When the reaction O-H* + Hf(OtBu)4 → O-Hf(OtBu)3* + tBuOH (Hf(OtBu)4 = tetrakis(tert-butoxo)hafnium) at a full inhibitor layer of aniline (bound by aniline + OH* → C6H6N* + H2O; 4.2 per nm²), less one molecule per cell, on amorphous HfO<sub>2</sub> with 6.7 OH/nm² (1.19 nm² slab cell, gas phase at 10 Pa) is calculated with transition-state theory on optB88-vdW//r2SCAN+rVV10 (remark: not checked against measurements; a surface atom is drawn up, over an unknown barrier; one patch of a glass that a learned potential made; with estimated vibrations), the log10 of the rate constant of desorption of the gaseous product in s⁻¹ (250 °C) is 13.0.

When the reaction [C5H6O2]H* + Hf(NMe2)4 → [C5H6O2]Hf(NMe2)3* + HNMe2 (Hf(NMe2)4 = tetrakis(dimethylamido)hafnium) at a full inhibitor layer of acetylacetone (enol) (bound by Hacac → C5H7O2* + ½ H2; 2.5 per nm²) on bare Ru(0001) (1.57 nm² cell, gas at 10 Pa) is calculated with transition-state theory on r2SCAN+rVV10 (remark: not checked against measurements; with estimated vibrations), the log10 of the rate constant of desorption of the gaseous product in s⁻¹ (250 °C) is 10.8 and the log10 of the reaction probability per collision (250 °C) is -8.3.